Calculated properties

Crystal, System, Functional, Remark, Result
single gas-phase pair of neutral Na and Cu atoms, "lowest-energy state found, classical scattering from the repulsive branch, Cu incident on Na at rest, as a function of laboratory energy", scalar-relativistic r²SCAN, not checked against measurements, nuclear stopping cross section (at 376 eV) 399 eV Å²; nuclear stopping cross section (at 1129 eV) 701 eV Å²; nuclear stopping cross section (at 3764 eV) 1100 eV Å²; nuclear stopping cross section (at 11292 eV) 1520 eV Å²
single gas-phase pair of neutral Br and Te atoms, "lowest-energy state found, classical scattering from the repulsive branch, Br incident on Te at rest, as a function of laboratory energy", scalar-relativistic r²SCAN, not checked against measurements, nuclear stopping cross section (at 163 eV) 403 eV Å²; nuclear stopping cross section (at 488 eV) 749 eV Å²; nuclear stopping cross section (at 1626 eV) 1380 eV Å²; nuclear stopping cross section (at 4879 eV) 2160 eV Å²
an isolated pair of neutral F and Te atoms, "lowest electronic state found, classical scattering by the repulsive part of the potential, F striking Te at rest, by laboratory energy", scalar-relativistic r²SCAN, not checked against measurements, nuclear stopping cross section (at 115 eV) 84.1 eV Å²; nuclear stopping cross section (at 345 eV) 154 eV Å²; nuclear stopping cross section (at 1149 eV) 251 eV Å²; nuclear stopping cross section (at 3447 eV) 350 eV Å²
an isolated pair of neutral Ar and Rb atoms, "lowest electronic state found, classical scattering by the repulsive part of the potential, Rb striking Ar at rest, by laboratory energy", scalar-relativistic r²SCAN, not checked against measurements, nuclear stopping cross section (at 314 eV) 618 eV Å²; nuclear stopping cross section (at 942 eV) 1040 eV Å²; nuclear stopping cross section (at 3139 eV) 1630 eV Å²; nuclear stopping cross section (at 9418 eV) 2330 eV Å²
single gas-phase pair of neutral B and Pt atoms, "lowest-energy state found, classical scattering from the repulsive branch, B incident on Pt at rest, as a function of laboratory energy", scalar-relativistic r²SCAN, not checked against measurements, nuclear stopping cross section (at 106 eV) 26.4 eV Å²; nuclear stopping cross section (at 317 eV) 48.1 eV Å²; nuclear stopping cross section (at 1055 eV) 77.9 eV Å²; nuclear stopping cross section (at 3166 eV) 107 eV Å²
single gas-phase pair of neutral Zn and Ga atoms, "lowest-energy state found, classical scattering from the repulsive branch, Ga incident on Zn at rest, as a function of laboratory energy", scalar-relativistic r²SCAN, not checked against measurements, nuclear stopping cross section (at 207 eV) 373 eV Å²; nuclear stopping cross section (at 620 eV) 715 eV Å²; nuclear stopping cross section (at 2066 eV) 1290 eV Å²; nuclear stopping cross section (at 6199 eV) 1950 eV Å²
single gas-phase pair of neutral Al and Pb atoms, "lowest-energy state found, classical scattering from the repulsive branch, Al incident on Pb at rest, as a function of laboratory energy", scalar-relativistic r²SCAN, not checked against measurements, nuclear stopping cross section (at 113 eV) 96.4 eV Å²; nuclear stopping cross section (at 339 eV) 178 eV Å²; nuclear stopping cross section (at 1130 eV) 309 eV Å²; nuclear stopping cross section (at 3391 eV) 461 eV Å²
single gas-phase pair of neutral Sb and W atoms, "lowest-energy state found, classical scattering from the repulsive branch, W incident on Sb at rest, as a function of laboratory energy", scalar-relativistic r²SCAN, not checked against measurements, nuclear stopping cross section (at 251 eV) 684 eV Å²; nuclear stopping cross section (at 753 eV) 1320 eV Å²; nuclear stopping cross section (at 2510 eV) 2510 eV Å²; nuclear stopping cross section (at 7530 eV) 4250 eV Å²
single gas-phase pair of neutral Xe and La atoms, "lowest-energy state found, classical scattering from the repulsive branch, Xe incident on La at rest, as a function of laboratory energy", scalar-relativistic r²SCAN, not checked against measurements, nuclear stopping cross section (at 195 eV) 667 eV Å²; nuclear stopping cross section (at 584 eV) 1200 eV Å²; nuclear stopping cross section (at 1945 eV) 2120 eV Å²; nuclear stopping cross section (at 5836 eV) 3350 eV Å²
single gas-phase pair of neutral Te and Bi atoms, "lowest-energy state found, classical scattering from the repulsive branch, Bi incident on Te at rest, as a function of laboratory energy", scalar-relativistic r²SCAN, not checked against measurements, nuclear stopping cross section (at 264 eV) 776 eV Å²; nuclear stopping cross section (at 791 eV) 1520 eV Å²; nuclear stopping cross section (at 2638 eV) 2950 eV Å²; nuclear stopping cross section (at 7913 eV) 4910 eV Å²
single gas-phase pair of neutral O and Zn atoms, "lowest-energy state found, classical scattering from the repulsive branch, Zn incident on O at rest, as a function of laboratory energy", scalar-relativistic r²SCAN, not checked against measurements, nuclear stopping cross section (at 509 eV) 358 eV Å²; nuclear stopping cross section (at 1526 eV) 612 eV Å²; nuclear stopping cross section (at 5087 eV) 992 eV Å²; nuclear stopping cross section (at 15260 eV) 1340 eV Å²
single gas-phase pair of neutral Ca and Fe atoms, "lowest-energy state found, classical scattering from the repulsive branch, Fe incident on Ca at rest, as a function of laboratory energy", scalar-relativistic r²SCAN, not checked against measurements, nuclear stopping cross section (at 239 eV) 341 eV Å²; nuclear stopping cross section (at 718 eV) 626 eV Å²; nuclear stopping cross section (at 2393 eV) 1140 eV Å²; nuclear stopping cross section (at 7180 eV) 1650 eV Å²
single gas-phase pair of neutral Ge and Pt atoms, "lowest-energy state found, classical scattering from the repulsive branch, Ge incident on Pt at rest, as a function of laboratory energy", scalar-relativistic r²SCAN, not checked against measurements, nuclear stopping cross section (at 137 eV) 251 eV Å²; nuclear stopping cross section (at 412 eV) 498 eV Å²; nuclear stopping cross section (at 1372 eV) 940 eV Å²; nuclear stopping cross section (at 4117 eV) 1580 eV Å²
an isolated pair of neutral V and W atoms, "lowest electronic state found, classical scattering by the repulsive part of the potential, W striking V at rest, by laboratory energy", scalar-relativistic r²SCAN, not checked against measurements, nuclear stopping cross section (at 461 eV) 598 eV Å²; nuclear stopping cross section (at 1383 eV) 1200 eV Å²; nuclear stopping cross section (at 4609 eV) 2340 eV Å²; nuclear stopping cross section (at 13827 eV) 3810 eV Å²
single gas-phase pair of neutral N and Cr atoms, "lowest-energy state found, classical scattering from the repulsive branch, Cr incident on N at rest, as a function of laboratory energy", scalar-relativistic r²SCAN, not checked against measurements, nuclear stopping cross section (at 471 eV) 296 eV Å²; nuclear stopping cross section (at 1414 eV) 535 eV Å²; nuclear stopping cross section (at 4712 eV) 843 eV Å²; nuclear stopping cross section (at 14136 eV) 1030 eV Å²
single gas-phase pair of neutral Mn and Pb atoms, "lowest-energy state found, classical scattering from the repulsive branch, Mn incident on Pb at rest, as a function of laboratory energy", scalar-relativistic r²SCAN, not checked against measurements, nuclear stopping cross section (at 127 eV) 205 eV Å²; nuclear stopping cross section (at 380 eV) 381 eV Å²; nuclear stopping cross section (at 1265 eV) 694 eV Å²; nuclear stopping cross section (at 3795 eV) 1140 eV Å²
single gas-phase pair of neutral Ni and Nb atoms, "lowest-energy state found, classical scattering from the repulsive branch, Ni incident on Nb at rest, as a function of laboratory energy", scalar-relativistic r²SCAN, not checked against measurements, nuclear stopping cross section (at 163 eV) 284 eV Å²; nuclear stopping cross section (at 490 eV) 550 eV Å²; nuclear stopping cross section (at 1632 eV) 1060 eV Å²; nuclear stopping cross section (at 4895 eV) 1690 eV Å²
single gas-phase pair of neutral Cl and Re atoms, "lowest-energy state found, classical scattering from the repulsive branch, Re incident on Cl at rest, as a function of laboratory energy", scalar-relativistic r²SCAN, not checked against measurements, nuclear stopping cross section (at 625 eV) 687 eV Å²; nuclear stopping cross section (at 1876 eV) 1290 eV Å²; nuclear stopping cross section (at 6253 eV) 2320 eV Å²; nuclear stopping cross section (at 18758 eV) 3590 eV Å²
single gas-phase pair of neutral Mg and Mo atoms, "lowest-energy state found, classical scattering from the repulsive branch, Mg incident on Mo at rest, as a function of laboratory energy", scalar-relativistic r²SCAN, not checked against measurements, nuclear stopping cross section (at 125 eV) 149 eV Å²; nuclear stopping cross section (at 376 eV) 252 eV Å²; nuclear stopping cross section (at 1253 eV) 406 eV Å²; nuclear stopping cross section (at 3760 eV) 575 eV Å²
an isolated pair of neutral Zr and Sn atoms, "lowest electronic state found, classical scattering by the repulsive part of the potential, Sn striking Zr at rest, by laboratory energy", scalar-relativistic r²SCAN, not checked against measurements, nuclear stopping cross section (at 230 eV) 607 eV Å²; nuclear stopping cross section (at 690 eV) 1130 eV Å²; nuclear stopping cross section (at 2301 eV) 2100 eV Å²; nuclear stopping cross section (at 6904 eV) 3370 eV Å²
single gas-phase pair of neutral Ca and W atoms, "lowest-energy state found, classical scattering from the repulsive branch, Ca incident on W at rest, as a function of laboratory energy", scalar-relativistic r²SCAN, not checked against measurements, nuclear stopping cross section (at 122 eV) 150 eV Å²; nuclear stopping cross section (at 365 eV) 283 eV Å²; nuclear stopping cross section (at 1218 eV) 520 eV Å²; nuclear stopping cross section (at 3654 eV) 818 eV Å²
single gas-phase pair of neutral Mg and Ta atoms, "lowest-energy state found, classical scattering from the repulsive branch, Mg incident on Ta at rest, as a function of laboratory energy", scalar-relativistic r²SCAN, not checked against measurements, nuclear stopping cross section (at 113 eV) 90.5 eV Å²; nuclear stopping cross section (at 340 eV) 158 eV Å²; nuclear stopping cross section (at 1134 eV) 269 eV Å²; nuclear stopping cross section (at 3403 eV) 407 eV Å²
single gas-phase pair of neutral O and Hf atoms, "lowest-energy state found, classical scattering from the repulsive branch, Hf incident on O at rest, as a function of laboratory energy", scalar-relativistic r²SCAN, not checked against measurements, nuclear stopping cross section (at 1216 eV) 495 eV Å²; nuclear stopping cross section (at 3647 eV) 937 eV Å²; nuclear stopping cross section (at 12156 eV) 1650 eV Å²; nuclear stopping cross section (at 36469 eV) 2410 eV Å²
an isolated pair of neutral H and As atoms, "lowest electronic state found, classical scattering by the repulsive part of the potential, H striking As at rest, by laboratory energy", scalar-relativistic r²SCAN, not checked against measurements, nuclear stopping cross section (at 101 eV) 2.34 eV Å²; nuclear stopping cross section (at 304 eV) 3.04 eV Å²; nuclear stopping cross section (at 1013 eV) 3.59 eV Å²; nuclear stopping cross section (at 3040 eV) 3.40 eV Å²
an isolated pair of neutral V and Os atoms, "lowest electronic state found, classical scattering by the repulsive part of the potential, Os striking V at rest, by laboratory energy", scalar-relativistic r²SCAN, not checked against measurements, nuclear stopping cross section (at 473 eV) 610 eV Å²; nuclear stopping cross section (at 1420 eV) 1230 eV Å²; nuclear stopping cross section (at 4734 eV) 2400 eV Å²; nuclear stopping cross section (at 14203 eV) 3930 eV Å²
single gas-phase pair of neutral K and Ti atoms, "lowest-energy state found, classical scattering from the repulsive branch, K incident on Ti at rest, as a function of laboratory energy", scalar-relativistic r²SCAN, not checked against measurements, nuclear stopping cross section (at 182 eV) 311 eV Å²; nuclear stopping cross section (at 545 eV) 527 eV Å²; nuclear stopping cross section (at 1817 eV) 860 eV Å²; nuclear stopping cross section (at 5450 eV) 1170 eV Å²
single gas-phase pair of neutral V and Ge atoms, "lowest-energy state found, classical scattering from the repulsive branch, Ge incident on V at rest, as a function of laboratory energy", scalar-relativistic r²SCAN, not checked against measurements, nuclear stopping cross section (at 243 eV) 431 eV Å²; nuclear stopping cross section (at 728 eV) 786 eV Å²; nuclear stopping cross section (at 2426 eV) 1320 eV Å²; nuclear stopping cross section (at 7277 eV) 2020 eV Å²
single gas-phase pair of neutral Y and Cs atoms, "lowest-energy state found, classical scattering from the repulsive branch, Cs incident on Y at rest, as a function of laboratory energy", scalar-relativistic r²SCAN, not checked against measurements, nuclear stopping cross section (at 249 eV) 727 eV Å²; nuclear stopping cross section (at 748 eV) 1320 eV Å²; nuclear stopping cross section (at 2495 eV) 2310 eV Å²; nuclear stopping cross section (at 7485 eV) 3680 eV Å²
an isolated pair of neutral P and Re atoms, "lowest electronic state found, classical scattering by the repulsive part of the potential, P striking Re at rest, by laboratory energy", scalar-relativistic r²SCAN, not checked against measurements, nuclear stopping cross section (at 117 eV) 113 eV Å²; nuclear stopping cross section (at 350 eV) 212 eV Å²; nuclear stopping cross section (at 1166 eV) 372 eV Å²; nuclear stopping cross section (at 3499 eV) 571 eV Å²
an isolated pair of neutral Ne and Lu atoms, "lowest electronic state found, classical scattering by the repulsive part of the potential, Ne striking Lu at rest, by laboratory energy", scalar-relativistic r²SCAN, not checked against measurements, nuclear stopping cross section (at 112 eV) 67.1 eV Å²; nuclear stopping cross section (at 335 eV) 119 eV Å²; nuclear stopping cross section (at 1115 eV) 208 eV Å²; nuclear stopping cross section (at 3346 eV) 310 eV Å²
single gas-phase pair of neutral Mg and Cu atoms, "lowest-energy state found, classical scattering from the repulsive branch, Cu incident on Mg at rest, as a function of laboratory energy", scalar-relativistic r²SCAN, not checked against measurements, nuclear stopping cross section (at 361 eV) 406 eV Å²; nuclear stopping cross section (at 1084 eV) 726 eV Å²; nuclear stopping cross section (at 3615 eV) 1160 eV Å²; nuclear stopping cross section (at 10844 eV) 1590 eV Å²
single gas-phase pair of neutral Li and Zr atoms, "lowest-energy state found, classical scattering from the repulsive branch, Li incident on Zr at rest, as a function of laboratory energy", scalar-relativistic r²SCAN, not checked against measurements, nuclear stopping cross section (at 108 eV) 29.0 eV Å²; nuclear stopping cross section (at 323 eV) 43.8 eV Å²; nuclear stopping cross section (at 1076 eV) 61.3 eV Å²; nuclear stopping cross section (at 3228 eV) 67.7 eV Å²